Calculated properties

When the reaction CoCp(CO)2 → Co(CO)2* + C5H5* (CoCp(CO)2 = dicarbonyl(cyclopentadienyl)cobalt) on amorphous HfO2 with 6.7 OH per nm² (1.19 nm² cell, gas at 10 Pa) is calculated with transition-state theory on r2SCAN+rVV10 (remark: this method missed its lab check on sticking probabilities; a lower path may exist; one patch of a glass that a learned potential made; the product can fall back, so it assumes a further step that takes 1 s; the saddle may be that of another motion; with estimated vibrations), the log10 of the net rate per site in s⁻¹ at 150 °C, for this reaction in the absence of competing ones is -20.3, the log10 of the net rate per site in s⁻¹ at 250 °C, for this reaction in the absence of competing ones is -19.0, the log10 of the net rate per site in s⁻¹ at 350 °C, for this reaction in the absence of competing ones is -18.2 and the log10 of the net rate per site in s⁻¹ at 450 °C, for this reaction in the absence of competing ones is -17.6.